Calculated properties

Ba2CuB2O6 (space group R-3m); SOGGA; ΔHf -2.32 eV/atom
BaMg2LaCu (space group P4/mmm); BEEF-vdW; ΔHf 0.03 eV/atom
ordered Mg0.5Cd0.5Y3Si2 (space group P4/mmm); DFT (r2SCAN); ΔHf -0.44 eV/atom
AgBiS2 (space group R-3m); DFT (PBEsol); ΔHf -0.26 eV/atom; vs experiment: AgBiS2 (phase not stated): formation enthalpy -118.6 kJ/mol (298 K, EMF)
MoRh2 (space group I4/mmm); DFT (r2SCAN); ΔHf -0.16 eV/atom
CrCo2 (space group Cmcm); PET-OMat-S (machine-learned potential); ΔHf 0.02 eV/atom
Mn7Sn (space group Fm-3m); DFT (r2SCAN); ΔHf 0.12 eV/atom
ordered CaIn1.5Ga0.5B2O7 (space group R3); DFT (PBEsol); ΔHf -2.26 eV/atom
Fe2NiB3 (space group R32); DFT (PBEsol); ΔHf -0.14 eV/atom
NaHSe (space group P21/m); BEEF-vdW; ΔHf -0.58 eV/atom; vs experiment: NaHSe (phase not stated): formation enthalpy -27.8 kcal/mol (298 K)
LiMgAu8Zn2Ga4 (space group I4/mmm); DFT (PBEsol); ΔHf -0.30 eV/atom
WSi2 (space group Pnma); LAK (remark: doubtful: it includes the strain energy of another functional's geometry); ΔHf -0.22 eV/atom; vs experiment: WSi2 (I4/mmm): formation enthalpy -22.4 kcal/mol, or -0.324 eV/atom (298 K)